Simulation summary

Zn4Si in I-42m / LDA / formation energy 0.30 eV per atom
Zn3S2Te in P3m1, -1% biaxial strain in the (0001) plane / r²SCAN / energy relative to the unstrained cell 2.059 meV/atom / mean in-plane stress, positive in tension -1.410 GPa
SrCaS2 in R-3m / HSE / calculated band gap 3.42 eV
ZnMoNb$_2$ in P4/mmm / SCAN (remark: doubtful: it includes the strain energy of another functional's geometry) / formation energy -0.11 eV per atom